DFT results

r2SCAN meta-GGA run on Ti2Cu3Al (P63/mmc) finished: Fermi-level DOS projected onto Ti 3d orbitals (per eV per Ti atom) = 0.99, Fermi-level DOS projected onto Cu 3d orbitals (per eV per Cu atom) = 0.12, Fermi-level DOS projected onto Al 3p orbitals (per eV per Al atom) = 0.35
r2SCAN meta-GGA run on PtBaGe (P2₁3) finished: Fermi-level DOS projected onto Ba 5d orbitals (per eV per Ba atom) = 0.19, Fermi-level DOS projected onto Pt 5d orbitals (per eV per Pt atom) = 0.11, Fermi-level DOS projected onto Ge 4s orbitals (per eV per Ge atom) = 0.012, Fermi-level DOS projected onto Ge 4p orbitals (per eV per Ge atom) = 0.24
r2SCAN meta-GGA run on Sc2Mg2InGa (P-6m2) finished: Fermi-level DOS projected onto Sc 3d orbitals (per eV per Sc atom) = 1.22, Fermi-level DOS projected onto In 5s orbitals (per eV per In atom) = 0.007, Fermi-level DOS projected onto In 5p orbitals (per eV per In atom) = 0.43, Fermi-level DOS projected onto Ga 4s orbitals (per eV per Ga atom) = 0.007, Fermi-level DOS projected onto Ga 4p orbitals (per eV per Ga atom) = 0.50
r2SCAN meta-GGA run on In₂Cd₂PdNiLi₂ (P-4m2) finished: Fermi-level DOS projected onto Ni 3d orbitals (per eV per Ni atom) = 0.57, Fermi-level DOS projected onto Pd 4d orbitals (per eV per Pd atom) = 0.18, Fermi-level DOS projected onto Cd 4d orbitals (per eV per Cd atom) = 0.011, Fermi-level DOS projected onto In 5s orbitals (per eV per In atom) = 0.062, Fermi-level DOS projected onto In 5p orbitals (per eV per In atom) = 0.56
r2SCAN meta-GGA run on Au₆Cu₅Fe (Immm) finished: Fermi-level DOS projected onto Fe 3d orbitals (per eV per Fe atom) = 0.91, Fermi-level DOS projected onto Cu 3d orbitals (per eV per Cu atom) = 0.088, Fermi-level DOS projected onto Au 5d orbitals (per eV per Au atom) = 0.082
r2SCAN meta-GGA run on Mg6CrS8 (Fm-3m) finished: Fermi-level DOS projected onto Cr 3d orbitals (per eV per Cr atom) = 2.67, Fermi-level DOS projected onto S 3p orbitals (per eV per S atom) = 0.91
r2SCAN meta-GGA run on RuNi₂La₈ (C2/m) finished: Fermi-level DOS projected onto La 5d orbitals (per eV per La atom) = 0.94, Fermi-level DOS projected onto La 4f orbitals (per eV per La atom) = 0.093, Fermi-level DOS projected onto Ni 3d orbitals (per eV per Ni atom) = 0.23, Fermi-level DOS projected onto Ru 4d orbitals (per eV per Ru atom) = 0.34
r2SCAN meta-GGA run on ZnPd₅La₂ (I4mm) finished: Fermi-level DOS projected onto La 5d orbitals (per eV per La atom) = 0.64, Fermi-level DOS projected onto La 4f orbitals (per eV per La atom) = 0.098, Fermi-level DOS projected onto Pd 4d orbitals (per eV per Pd atom) = 0.25, Fermi-level DOS projected onto Zn 3d orbitals (per eV per Zn atom) = 0.005
r2SCAN meta-GGA run on ZnCo₇ (Fm-3m) finished: Fermi-level DOS projected onto Co 3d orbitals (per eV per Co atom) = 0.91, Fermi-level DOS projected onto Zn 3d orbitals (per eV per Zn atom) = 0.045
r2SCAN meta-GGA run on L10-ordered GaMn finished: Fermi-level DOS projected onto Mn 3d orbitals (per eV per Mn atom) = 0.42, Fermi-level DOS projected onto Ga 4s orbitals (per eV per Ga atom) = 0.008, Fermi-level DOS projected onto Ga 4p orbitals (per eV per Ga atom) = 0.19
r2SCAN meta-GGA run on AuHf₂B₂ (Cmmm) finished: Fermi-level DOS projected onto Hf 5d orbitals (per eV per Hf atom) = 0.61, Fermi-level DOS projected onto Au 5d orbitals (per eV per Au atom) = 0.14, Fermi-level DOS projected onto B 2p orbitals (per eV per B atom) = 0.12
r2SCAN meta-GGA run on CePt3Si (P4mm) finished: Fermi-level DOS projected onto Ce 5d orbitals (per eV per Ce atom) = 0.71, Fermi-level DOS projected onto Ce 4f orbitals (per eV per Ce atom) = 1.46, Fermi-level DOS projected onto Pt 5d orbitals (per eV per Pt atom) = 0.28, Fermi-level DOS projected onto Si 3p orbitals (per eV per Si atom) = 0.43
r2SCAN meta-GGA run on InAu₆Mg (Amm2) finished: Fermi-level DOS projected onto Au 5d orbitals (per eV per Au atom) = 0.079, Fermi-level DOS projected onto In 5s orbitals (per eV per In atom) = 0.14, Fermi-level DOS projected onto In 5p orbitals (per eV per In atom) = 0.35
r2SCAN meta-GGA run on Pd₉Mn₂V (P4/mmm) finished: Fermi-level DOS projected onto V 3d orbitals (per eV per V atom) = 1.66, Fermi-level DOS projected onto Mn 3d orbitals (per eV per Mn atom) = 0.14, Fermi-level DOS projected onto Pd 4d orbitals (per eV per Pd atom) = 0.63
r2SCAN meta-GGA run on Al₃Pt₂Y (P6/mmm) finished: Fermi-level DOS projected onto Y 4d orbitals (per eV per Y atom) = 0.59, Fermi-level DOS projected onto Pt 5d orbitals (per eV per Pt atom) = 0.15, Fermi-level DOS projected onto Al 3p orbitals (per eV per Al atom) = 0.22
r2SCAN meta-GGA run on Al₉Cu₂Sr (I4₁/amd) finished: Fermi-level DOS projected onto Sr 4d orbitals (per eV per Sr atom) = 0.37, Fermi-level DOS projected onto Cu 3d orbitals (per eV per Cu atom) = 0.098, Fermi-level DOS projected onto Al 3p orbitals (per eV per Al atom) = 0.24
r2SCAN meta-GGA run on Ni₇Sc₃B₂ (P6₃/mmc) finished: Fermi-level DOS projected onto Sc 3d orbitals (per eV per Sc atom) = 0.48, Fermi-level DOS projected onto Ni 3d orbitals (per eV per Ni atom) = 0.40, Fermi-level DOS projected onto B 2p orbitals (per eV per B atom) = 0.27
r2SCAN meta-GGA run on In₄ScCaO₈ (R3m) finished: Fermi-level DOS projected onto Ca 3d orbitals (per eV per Ca atom) = 0.028, Fermi-level DOS projected onto Sc 3d orbitals (per eV per Sc atom) = 0.052, Fermi-level DOS projected onto In 5s orbitals (per eV per In atom) = 0.17, Fermi-level DOS projected onto In 5p orbitals (per eV per In atom) = 0.056, Fermi-level DOS projected onto O 2p orbitals (per eV per O atom) = 0.064
r2SCAN meta-GGA run on K3Li2F7 (P2/m) finished: Fermi-level DOS projected onto F 2p orbitals (per eV per F atom) = 0.66
r2SCAN meta-GGA run on GaAg₂Ba₅ (I4/mcm) finished: Fermi-level DOS projected onto Ba 5d orbitals (per eV per Ba atom) = 0.76, Fermi-level DOS projected onto Ag 4d orbitals (per eV per Ag atom) = 0.024, Fermi-level DOS projected onto Ga 4s orbitals (per eV per Ga atom) = 0.023, Fermi-level DOS projected onto Ga 4p orbitals (per eV per Ga atom) = 1.18
r2SCAN meta-GGA run on ZrCu7Ga5 (Imm2) finished: Fermi-level DOS projected onto Zr 4d orbitals (per eV per Zr atom) = 0.89, Fermi-level DOS projected onto Cu 3d orbitals (per eV per Cu atom) = 0.093, Fermi-level DOS projected onto Ga 4s orbitals (per eV per Ga atom) = 0.040, Fermi-level DOS projected onto Ga 4p orbitals (per eV per Ga atom) = 0.25
r²SCAN+rVV10 run on Y₄SbAs₂Se (P2/m) finished: Fermi-level DOS projected onto Y 4d orbitals (per eV per Y atom) = 0.36, Fermi-level DOS projected onto Sb 5s orbitals (per eV per Sb atom) = 0.002, Fermi-level DOS projected onto Sb 5p orbitals (per eV per Sb atom) = 0.086, Fermi-level DOS projected onto As 4s orbitals (per eV per As atom) = 0.002, Fermi-level DOS projected onto As 4p orbitals (per eV per As atom) = 0.058, Fermi-level DOS projected onto Se 4p orbitals (per eV per Se atom) = 0.050
r2SCAN meta-GGA run on SnAu₄Mg₂Y (R-3m) finished: Fermi-level DOS projected onto Y 4d orbitals (per eV per Y atom) = 0.80, Fermi-level DOS projected onto Au 5d orbitals (per eV per Au atom) = 0.063, Fermi-level DOS projected onto Sn 5s orbitals (per eV per Sn atom) = 0.050, Fermi-level DOS projected onto Sn 5p orbitals (per eV per Sn atom) = 0.55
r²SCAN+U run on Ni₃Mn₂VP₆O₂₄ (R3) finished: Fermi-level DOS projected onto Ni 3d orbitals (per eV per Ni atom) = 0.41, Fermi-level DOS projected onto Mn 3d orbitals (per eV per Mn atom) = 0.81, Fermi-level DOS projected onto V 3d orbitals (per eV per V atom) = 0.084, Fermi-level DOS projected onto P 3p orbitals (per eV per P atom) = 0.012, Fermi-level DOS projected onto O 2p orbitals (per eV per O atom) = 0.26